First-principles data

When cotunnite-type BaH2 (100) with an orthorhombic Ta3S2 (010) overlayer is calculated with r²SCAN+rVV10, the shortest nearest-neighbor distance across the interface is 1.81 angstrom and the interfacial dipole is 0.55 eV.

When orthorhombic GeAsSe (001) with a tetragonal Hf3Ge2 (100) overlayer is calculated with r²SCAN+rVV10, the shortest nearest-neighbor distance across the interface is 2.57 angstrom and the interfacial dipole is -1.40 eV.

When GaSe (0001) [P6_3/mmc] with a hexagonal TaB2 (10-12) overlayer is calculated with r²SCAN+rVV10, the shortest nearest-neighbor distance across the interface is 2.58 angstrom and the interfacial dipole is -0.48 eV.

When Cmce Ga(001) on P-1 HfZrO4(001) [baddeleyite (001)] is calculated with r²SCAN+rVV10, the shortest nearest-neighbor distance across the interface is 1.95 angstrom and the interfacial dipole is 0.25 eV.

When Pnnm Pd2B(010) on I4mm BaSrTi2O6(100) [perovskite (110)] is calculated with r²SCAN+rVV10, the shortest nearest-neighbor distance across the interface is 2.14 angstrom and the interfacial dipole is 0.60 eV.

When cubic AlAs (110) with a cubic SrHg (110) overlayer is calculated with r²SCAN+rVV10, the shortest nearest-neighbor distance across the interface is 2.99 angstrom and the interfacial dipole is -1.73 eV.

When Pm-3m FeCo(110) on I4mm Pb2ZrTiO6(100) [perovskite (110)] is calculated with r²SCAN+rVV10, the shortest nearest-neighbor distance across the interface is 2.00 angstrom.

When orthorhombic Bi2GeO5 (110) with a hexagonal Hf5Ge3 (10-10) overlayer is calculated with r²SCAN+rVV10, the shortest nearest-neighbor distance across the interface is 1.88 angstrom and the interfacial dipole is 1.38 eV.

When cubic AlAs (110) with a hexagonal Zr (0001) overlayer is calculated with r²SCAN+rVV10, the shortest nearest-neighbor distance across the interface is 2.63 angstrom and the interfacial dipole is -0.04 eV.

When orthorhombic GdScO3 (110) with a hexagonal Tc (10-11) overlayer is calculated with r²SCAN+rVV10, the shortest nearest-neighbor distance across the interface is 2.07 angstrom and the interfacial dipole is 2.70 eV.

We ran r²SCAN+rVV10 on P-6m2 WN(0001) on P21/c Ba2TiO4(10-1) and found that its shortest nearest-neighbor distance across the interface is 2.07 angstrom and its interfacial dipole is 3.48 eV.

We ran r²SCAN+rVV10 on tetragonal Ca4As2O (001) with a tetragonal ZrSiS (001) overlayer and found that its shortest nearest-neighbor distance across the interface is 2.78 angstrom and its interfacial dipole is 1.29 eV.